r2SCAN+D3(BJ) predicts that AlBN2 (space group Imm2) has a lattice parameter a of 2.667 Å, a b-axis length of 25.15 Å, a unit-cell edge length c of 4.542 Å, a density of 2.869 g/cm³, a mean nearest-neighbour distance of 1.622 Å and a minimum first-shell distance around N of 1.471 Å.